First-principles data

| compound | space group | system | theory | result |
|---|---|---|---|---|
| La2Mg4RhIr | Amm2, no. 38 | (010) surface plane, terminated by La2Mg4RhIr over La2Mg4RhIr | DFT (r2SCAN) | outer atoms move out from slab middle (Ir) -0.32 Å; outer atoms move out from slab middle (Mg) 0.04 Å; outer atoms move out from slab middle (Rh) -0.16 Å; outer atoms move out from slab middle (La) -0.05 Å |
| Ba4Zr3S10 | I4/mmm, no. 139 | (100) surface plane, terminated by Ba4Zr3S10 over Ba4Zr3S10 | r²SCAN+rVV10 | outer atoms move out from slab middle (Zr) -0.09 Å; outer atoms move out from slab middle (Ba) -0.42 Å |
| BaSrAuAs | F-43m, no. 216 | (110) surface plane, terminated by BaSrAuAs over BaSrAuAs | r²SCAN+rVV10 | outer atoms move out from slab middle (Ba) 0.13 Å; outer atoms move out from slab middle (Sr) -0.15 Å; outer atoms move out from slab middle (Au) -0.08 Å; outer atoms move out from slab middle (As) -0.10 Å |
| Nb5B6 | Cmmm | (021) surface, ending in half a plane of Nb over Nb, Nb and B | DFT (r2SCAN) | outer atoms move out from slab middle (Nb) -0.20 Å |
| CsLa2CuSe4 | Cmcm | (130) surface, ending in half a plane of Cu over Cs | r²SCAN+rVV10 | outer atoms move out from slab middle (Cu) -0.72 Å |
| Ca3Ag4In2 | C2/m, no. 12 | (20-1) surface plane, terminated by half a layer of Ca over In | DFT (r2SCAN) | outer atoms move out from slab middle (Ca) -0.42 Å |
| ZnMoO4 | P-1, no. 2 | (001) surface plane, terminated by 3 O over Zn | DFT (r2SCAN) | outer atoms move out from slab middle (O) -0.01 Å |
| YScN2 | P4/mmm, no. 123 | (110) surface plane, terminated by YScN2 over YScN2 | DFT (r2SCAN) | outer atoms move out from slab middle (Y) 0.05 Å; outer atoms move out from slab middle (Sc) -0.20 Å |
| antifluorite Na2Te | - | (110) surface plane, terminated by Na2Te over Na2Te | r²SCAN+rVV10 | outer atoms move out from slab middle (Te) -0.04 Å; outer atoms move out from slab middle (Na) -0.11 Å |
| Cu7Ag | P4/mmm | (101) surface, ending in half a plane of Cu over Cu, Cu, Cu and Ag | DFT (r2SCAN) | outer atoms move out from slab middle (Cu) -0.29 Å |
| ZnCrN2 | Pna21, no. 33 | (100) surface plane, terminated by ZnCrN2 over ZnCrN2 | DFT (r2SCAN) | outer atoms move out from slab middle (N) -0.11 Å; outer atoms move out from slab middle (Cr) -0.08 Å; outer atoms move out from slab middle (Zn) -0.33 Å |
| SrFe2As2 | I4/mmm, no. 139 | (001) surface plane, terminated by half a layer of Sr over As | DFT (r2SCAN) | outer atoms move out from slab middle (Sr) -0.54 Å |
| Te3SeO8 | P-1, no. 2 | (101) surface plane, terminated by O over O, Se, O, Te (out of Te2O), TeO (out of Te2O), 2 O, O, O and Te | r²SCAN+rVV10 | outer atoms move out from slab middle (O) 0.08 Å |
| BiTa3O9 | P21/m, no. 11 | (10-2) surface plane, terminated by 2 O over 2 O and O | DFT (r2SCAN) | outer atoms move out from slab middle (O) -0.94 Å |
| LaAl2Ge2 | P-3m1, no. 164 | (0001) surface plane, terminated by Al over Ge | DFT (r2SCAN) | outer atoms move out from slab middle (Al) -0.16 Å |
| La4Sn2O | I4/mmm, no. 139 | (001) surface plane, terminated by La over Sn | DFT (r2SCAN) | outer atoms move out from slab middle (La) -0.04 Å |